DFT results

Calculations on CrAlSbO6 in #102 with r²SCAN+U yield a Neel temperature of 17 K, a mean field temperature of 24 K, a Curie Weiss temperature of 4.9 K, a magnon bandwidth of 8.8 meV and a fastest magnon speed of 1.6 km/s. Calculations on MnFeRu2 in Imm2 with r²SCAN yield a states at the Fermi level of 0.81 per eV per atom. With r²SCAN, we obtain for LaMg6Cu2 in P4/mmm an electrons per atom (filled shells, La 5d) of 2.5, a band centre from the Fermi level (filled shells, La 5d) of -1.74 eV, an electrons per atom (filled shells, La 4f) of 0.1, a band centre from the Fermi level (filled shells, La 4f) of -1.39 eV, an electrons per atom (filled shells, Cu 3d) of 9.8 and a band centre from the Fermi level (filled shells, Cu 3d) of -3.02 eV. Calculations on Ba4Zn4N in I4/mmm with r²SCAN yield a theoretical band gap of 0.00 eV. Calculations on Pt3CaAs in #129 with r²SCAN yield a reflectance (450 nm) of 55 %, a reflectance (550 nm) of 57 %, a reflectance (633 nm) of 57 % and a reflectance (650 nm) of 57 %. Calculations on Ir2GaAl in Fm-3m with r²SCAN yield an electrons per atom (filled shells, Ir 5d) of 8.1, a band centre from the Fermi level (filled shells, Ir 5d) of -4.11 eV, an electrons per atom (filled shells, Ga 4s) of 0.9, a band centre from the Fermi level (filled shells, Ga 4s) of -9.38 eV, an electrons per atom (filled shells, Ga 4p) of 2.2 and a band centre from the Fermi level (filled shells, Ga 4p) of -5.92 eV. Calculations on V2Ti3B6 in #65 with r²SCAN yield a reflectance (450 nm) of 50 %, a reflectance (550 nm) of 49 %, a reflectance (633 nm) of 49 % and a reflectance (650 nm) of 50 %. With r²SCAN, we obtain for Y4GeO8 in #62 an electron mass (along c) of 0.47 m_e, an electron mass (along b) of 0.57 m_e and an electron mass (along a) of 0.64 m_e. With HSE, we obtain for Nb5O9 in #2 a theoretical band gap of 0.00 eV. Calculations on Pb3La5 in #193 with r²SCAN yield a log moment slope with log volume of 0.48 and a hydrostatic bulk modulus of 45.5 GPa. Calculations on SnHfBiO6 in #102 with r²SCAN yield a states at the Fermi level of 0.20 per eV per atom. With r²SCAN+rVV10, we obtain for C11H10AgF3N6O3S in P-1 a mean Bader charge (F) of -0.68 e.